DFT results

- Mo(110) (clean surface), surface Mo atom (bonded to 10 Mo, and to N of the adsorbate; 0.1 Å above the adsorbate-free surface's top heavy atom) beside intact adsorbed SiH3(NEt2), coverage 0.89 per nm²: r²SCAN ΔSCF on r²SCAN+rVV10 geometries (remark: its lab check passed, but had no case like this; at best metastable, as a reacted form is lower) core-level Mo 3d5/2 binding energy (from the Fermi level, calibrated to one measured line) 227.84 eV, core-level Mo 3d5/2 binding-energy shift (relative to the substrate's own line) -0.06 eV, initial-state part of the Mo 3d5/2 shift (relative to the substrate's own line) 0.09 eV, final-state (screening) part of the Mo 3d5/2 shift (relative to the substrate's own line) -0.15 eV